First-principles data

## As$_{3}$Ga$_{2}$In$_{2}$Sb in Pm, no. 6, (001)-plane biaxial strain: +3%
PET-MAD-S 1.6 (machine-learned potential) results
ΔE vs. the undeformed cell: 15.82 meV per atom
average in-plane normal stress (+ tensile, − compressive): 3.048 GPa

## GaTaO4 in C2
MACE-MPA-0 (machine-learned potential) results
softest optical mode frequency at q = 0 (negative if unstable): 40.54 1/cm

## Co$_{2}$O$_{4}$Si in Fd$\bar{3}$m, no. 227, (001)-plane biaxial strain: -1.5%
SevenNet-l3i5 (machine-learned potential) results
ΔE vs. the undeformed cell: 0.105 meV per atom
average in-plane normal stress (+ tensile, − compressive): -1.104 GPa

## AsBrCuGa in I2$_{1}$2$_{1}$2$_{1}$, no. 24, strained +3.38% in shear between [100] and [010]
DFT (PBEsol) results
calculated band gap E$_{g}$: 0.0 eV

## AlN$_{3}$ScY in P3m1, no. 156
GW (G₀W₀@LDA) results
calculated minimum direct band gap: 2.501 eV

## STeZn$_{2}$ in P3m1, no. 156
DFT-LDA results
volume per atom: 23 Å^3/atom

## CuSbSn$_{8}$ in C222, no. 21
DFT (PBEsol) results
remark: doubtful
near-Fermi-level density of states (DOS, window half-width ≈ 0.2 eV): 0.556 states/eV per atom

## Mg$_{4}$SSe$_{2}$Te in Pm, no. 6
DFT (PBEsol) results
remark: without LO-TO splitting
highest Γ-point phonon frequency: 335 1/cm

## hcp La
TPSS results
near-Fermi-level density of states (DOS, window half-width ≈ 0.2 eV): 1.804 states/eV per atom

## Bi3V3N8 in Pm
LAK results
calculated band gap E$_{g}$: 1.1 eV

## O$_{10}$Ta$_{3}$V in Amm2, no. 38
r2SCAN meta-GGA results
remark: doubtful
direction-averaged hole mass m$_{h}$ (harmonic mean): 4.199 mₑ

## CaO$_{4}$Zn$_{3}$ in R3m, no. 160, under uniaxial strain of -2.4% in the [11$\bar{2}$0] direction
DFT (PBEsol) results
effective mass of electrons: 0.22 mₑ

## Ga$_{2}$InN$_{3}$ in P$\bar{3}$m1, no. 164
DFT (PBEsol) results
remark: doubtful: it includes the strain energy of another functional's geometry
formation energy from the elements: 0.0 eV per atom

## Pb$_{6}$Se$_{7}$Zn in R$\bar{3}$m, no. 166
BLYP results
remark: doubtful: it includes the strain energy of another functional's geometry
formation energy from the elements: -0.5 eV per atom

## ZrP2S6 in Fdd2, on the lattice of TiP2S6
HSE06 hybrid DFT results
calculated minimum direct band gap: 3.049 eV

## Hf$_{3}$Si$_{4}$Zr in Pm, no. 6, at p = 2 GPa
DFT-LDA results
near-Fermi-level density of states (DOS, window half-width ≈ 0.2 eV): 0.231 states/eV per atom

## NbO$_{5}$Ta in C2/m, no. 12, under uniaxial strain of -3.6% in the [010] direction
r2SCAN meta-GGA results
remark: doubtful
ΔE vs. the undeformed cell: 24.60 meV per atom

## D022 Al$_{3}$Ta in I4/mmm, no. 139
MS2 results
near-Fermi-level density of states (DOS, window half-width ≈ 0.2 eV): 0.153 states/eV per atom
average band velocity magnitude at E$_{F}$: 3.537 10⁵ m/s

## Hf1 Nb1 O8 Zr2 in P-4m2
SCAN results
remark: doubtful
near-Fermi-level density of states (DOS, window half-width ≈ 0.4 eV): 0.250 states/eV per atom

## VWN2 in R-3m
r2SCAN meta-GGA results
remark: doubtful
calculated band gap E$_{g}$: 0.0 eV

## MnFeAlSb in P21
SevenNet-0 (machine-learned potential) results
formation energy from the elements: -0.1 eV per atom

## rhombohedral I$_{3}$Sb, (0001)-plane biaxial strain: +3%
PBE+D3(BJ) results
remark: without LO-TO splitting
highest Γ-point phonon frequency: 158 1/cm
measured: unstrained I3Sb (R-3): highest zone-centre phonon 177 cm⁻¹ (powder, Au mode, dispersed in Nujol, infrared absorption)

## La$_{2}$O$_{2}$Se in P$\bar{3}$m1, no. 164, under biaxial strain of -3% in the (0001) plane, other dimensions fixed
DFT (PBEsol) results
calculated band gap E$_{g}$: 2.3 eV

## BaCaTi2O6 in Fm-3m
PBE0 results
calculated minimum direct band gap: 4.054 eV